First-principles data

DFT (r2SCAN) gives the (101) surface of BaAu2In2 in Pnma a surface energy per unit area of 0.70 J m⁻².

DFT (r2SCAN) predicts that a (010)-oriented orthorhombic HfTa3C4 surface in Cmmm has a surface energy per unit area of 1.73 J m⁻².